Computed values

aqueous-phase reaction of HF2⁻ with Si(SiH3)F2-SiH3 (Si cluster model) that breaks the Si-Si bond, 2 additional explicit H₂O, etchant at 1 mol L⁻¹, associative reaction path
functional: ωB97M-V/SMD//B3LYP-D4
remark: this method missed its lab check; the change with temperature is unreliable
free energy of activation ΔG_act (80 °C, max. rise from reactants or any prior minimum): 63.3 kJ/mol
per-bond log10 TST rate (rate in s⁻¹) for 1 M etchant at T = 80 °C: 3.5

Si-C bond breaking by HF in the water-solvated Si(OH)3-CH3 cluster model of a low-permittivity organosilicate, 4 additional explicit H₂O, etchant at 1 mol L⁻¹, associative reaction path
functional: ωB97M-V/SMD//B3LYP-D4
remark: this method missed its lab check; the change with temperature is unreliable
free energy of activation ΔG_act (80 °C, max. rise from reactants or any prior minimum): 178.5 kJ/mol
per-bond log10 TST rate (rate in s⁻¹) for 1 M etchant at T = 80 °C: -13.5

oxidative attack of H2O2 on the Al–N bond of the Al(OH)2(H2O)–NH2 cluster model of AlN in water, with 3 extra water molecules treated explicitly, 1 mol L⁻¹ etchant, oxidation via a multistep mechanism
functional: ωB97M-V/SMD//B3LYP-D4
remark: this method missed its lab check; the change with temperature is unreliable; probably too high, as this functional overestimates saddles with a long O-O bond; the metal has fewer neighbors than in many solids, so may react far more easily than its film; the metal may hold too few waters; ωB97M-V's barriers on metals are below measured ones
free energy of activation ΔG_act (80 °C, max. rise from reactants or any prior minimum): 161.2 kJ/mol
per-bond log10 TST rate (rate in s⁻¹) for 1 M etchant at T = 80 °C: -11.0

acidic Al–P hydrolysis (cluster: AlCl2(H2O)-PH2, model for: AlP, etchant: aq. H3O⁺), hydrolytic pathway, 1 M etchant, 3 added explicit waters
functional: ωB97M-V/SMD//B3LYP-D4
remark: this method missed its lab check; the change with temperature is unreliable; the metal has fewer neighbors than in many solids, so may react far more easily than its film; the metal may hold too few waters; ωB97M-V's barriers on metals are below measured ones
free energy of activation ΔG_act (80 °C, max. rise from reactants or any prior minimum): 57.8 kJ/mol
per-bond log10 TST rate (rate in s⁻¹) for 1 M etchant at T = 80 °C: 4.3
free energy of activation ΔG_act (160 °C, max. rise from reactants or any prior minimum): 74.8 kJ/mol
per-bond log10 TST rate (rate in s⁻¹) for 1 M etchant at T = 160 °C: 3.9

HCl-induced splitting of Sn(OH)F2-OSn(OH)3 (SnO2 model cluster) at its Sn–O bond under aqueous conditions, 3 extra explicit H2O, [preassociated etchant] = 1 M, via initial coordination of the entering group to the metal
functional: ωB97M-V/SMD//B3LYP-D4
remark: this method missed its lab check; the change with temperature is unreliable; the metal has fewer neighbors than in many solids, so may react far more easily than its film; the metal may hold too few waters; ωB97M-V's barriers on metals are below measured ones; forms with a further bridge, which can be much lower, were left out
free energy of activation ΔG_act (80 °C, max. rise from reactants or any prior minimum): 57.5 kJ/mol
common logarithm of the transition-state theory (TST) rate per bond per second with 1 molar pre-associated etchant at 80 °C: 4.4

aqueous cleavage of the Si-P bond of SiF3-PH2 (a cluster model of phosphorus-doped silicon) by HF, 3 additional explicit H₂O, etchant at 1 mol L⁻¹, associative reaction path
functional: ωB97M-V/SMD//B3LYP-D4
remark: this method missed its lab check; the change with temperature is unreliable
free energy of activation ΔG_act (80 °C, max. rise from reactants or any prior minimum): 48.1 kJ/mol
per-bond log10 TST rate (rate in s⁻¹) for 1 M etchant at T = 80 °C: 5.7

the aqueous cleavage of the Si-O bond of SiF3-OSiH3 (a cluster model of SiO2) by OH⁻, 2 further explicit waters, etchant at 1 mol/L, associative path
functional: ωB97M-V/SMD//B3LYP-D4
remark: this method missed its lab check; the change with temperature is unreliable
free energy of activation ΔG_act (80 °C, max. rise from reactants or any prior minimum): 74.5 kJ/mol
per-bond log10 TST rate (rate in s⁻¹) for 1 M etchant at T = 80 °C: 1.8

the aqueous cleavage of the In-N bond of In(NH2)2(NH3)-NHIn(NH2)2(NH3) (a cluster model of InN) by HCl, 3 further explicit waters, etchant at 1 mol/L, its parts already together, a path on which the metal first binds the new group
functional: ωB97M-V/SMD//B3LYP-D4
remark: this method missed its lab check; the change with temperature is unreliable; the metal has fewer neighbors than in many solids, so may react far more easily than its film; the metal may hold too few waters; ωB97M-V's barriers on metals are below measured ones; forms with a further bridge, which can be much lower, were left out
free energy of activation ΔG_act (80 °C, max. rise from reactants or any prior minimum): 65.1 kJ/mol
common logarithm of the transition-state theory (TST) rate per bond per second with 1 molar pre-associated etchant at 80 °C: 3.2

Si–Ge bond-breaking reaction in the etching of SiGe by aqueous OH⁻ with N(CH3)4⁺, modeled by the SiH(GeH3)2-GeH3 cluster, associative route in 1 M pre-associated etchant with 3 extra explicit solvent waters
functional: ωB97M-V/SMD//B3LYP-D4
remark: this method missed its lab check; the change with temperature is unreliable; ωB97M-V's barriers for Ge and SiGe are far above those from measured etch rates
free energy of activation ΔG_act (80 °C, max. rise from reactants or any prior minimum): 58.4 kJ/mol
common logarithm of the transition-state theory (TST) rate per bond per second with 1 molar pre-associated etchant at 80 °C: 4.2

breaking of the Si–O bond in the SiO2 model compound Si(OSiH3)(OH)2-OH by the HO2⁻ ion (its O–O bond remaining unbroken) under aqueous conditions, 3 additional explicit H₂O, etchant at 1 mol L⁻¹, associative reaction path
functional: ωB97M-V/SMD//B3LYP-D4
remark: this method missed its lab check; the change with temperature is unreliable
free energy of activation ΔG_act (80 °C, max. rise from reactants or any prior minimum): 72.8 kJ/mol
per-bond log10 TST rate (rate in s⁻¹) for 1 M etchant at T = 80 °C: 2.1

Ge–Si bond cleavage in Ge(SiH3)(OH)2-SiH3 (a cluster model of SiGe) by OH⁻ in aqueous solution, 1 M etchant, no further explicit water, associative path
functional: ωB97M-V/SMD//B3LYP-D4
remark: this method missed its lab check; the change with temperature is unreliable; with so few waters the barrier may be far off; ωB97M-V's barriers for Ge and SiGe are far above those from measured etch rates
free energy of activation ΔG_act (80 °C, max. rise from reactants or any prior minimum): 52.2 kJ/mol
per-bond log10 TST rate (rate in s⁻¹) for 1 M etchant at T = 80 °C: 5.2

cleavage of the Si–H bond in Si(SiH3)3-H (Si cluster model) by aqueous OH⁻, 2 additional explicit H₂O, etchant at 1 mol L⁻¹, associative reaction path
functional: ωB97M-V/SMD//B3LYP-D4
remark: this method missed its lab check; the change with temperature is unreliable
free energy of activation ΔG_act (80 °C, max. rise from reactants or any prior minimum): 74.1 kJ/mol
per-bond log10 TST rate (rate in s⁻¹) for 1 M etchant at T = 80 °C: 1.9

Si-Si bond cleavage in SiF3-SiH2OH (a cluster model of silicon) by HF in aqueous solution, 3 additional explicit H₂O, etchant at 1 mol L⁻¹, associative reaction path
functional: ωB97M-V/SMD//B3LYP-D4
remark: this method missed its lab check; the change with temperature is unreliable
effective activation Gibbs energy at 80 °C (maximum rise above the lowest preceding minimum, reactants and off-path minima included): 91.3 kJ/mol
per-bond log10 TST rate (rate in s⁻¹) for 1 M etchant at T = 80 °C: -0.6

Si-O bond breaking by HF in the water-solvated Si(CH3)(OH)2-OSiH3 cluster model of a low-permittivity organosilicate, 1 M etchant, no further explicit water, associative path
functional: ωB97M-V/SMD//B3LYP-D4
remark: this method missed its lab check; the change with temperature is unreliable
free energy of activation ΔG_act (80 °C, max. rise from reactants or any prior minimum): 103.4 kJ/mol
per-bond log10 TST rate (rate in s⁻¹) for 1 M etchant at T = 80 °C: -2.4

HF-induced splitting of TaO(OH)2-OTaO(OH)2 (Ta2O5 model cluster) at its Ta–O bond under aqueous conditions, no further explicit waters, etchant at 1 mol/L, a path on which the metal first binds the new group
functional: ωB97M-V/SMD//B3LYP-D4
remark: this method missed its lab check; the change with temperature is unreliable; the metal has fewer neighbors than in many solids, so may react far more easily than its film; the metal may hold too few waters; ωB97M-V's barriers on metals are below measured ones; forms with a further bridge, which can be much lower, were left out
free energy of activation ΔG_act (80 °C, max. rise from reactants or any prior minimum): 72.1 kJ/mol
per-bond log10 TST rate (rate in s⁻¹) for 1 M etchant at T = 80 °C: 2.2

H3PO4-assisted hydrolysis of the Si–N bond in the silicon nitride cluster model Si(NH2)2F-N(SiH3)2 in aqueous solution, 3 additional explicit H₂O, etchant at 1 mol L⁻¹, associative reaction path
functional: ωB97M-V/SMD//B3LYP-D4
remark: this method missed its lab check; the change with temperature is unreliable; probably overstates the barrier, as another protonated group would leave first; counts from a minimum that may not be reached; ωB97M-V's Si-N barriers are far below those from measured etch rates
effective activation Gibbs energy at 80 °C (maximum rise above the lowest preceding minimum, reactants and off-path minima included): 38.8 kJ/mol
effective activation Gibbs energy at 160 °C (maximum rise above the lowest preceding minimum, reactants and off-path minima included): 53.2 kJ/mol